Calculated properties

When Ti₃NbN₄ (Cmmm, no. 65) is calculated with r²SCAN, the E_f is -1.78 eV per atom.

When Cs₂SiP₂ (Ibam, no. 72) is calculated with MACE-MPA-0 (machine-learned potential), the E_f is -0.50 eV per atom.